Simulation summary

CaYPd6Au4 (Immm) by r²SCAN+SOC (remark: doubtful: the cell and its end members may not have kept one structure) → mixing enthalpy with respect to P6/mmm CaPd3Au2 and P6/mmm YPd3Au2 -2.668 meV/atom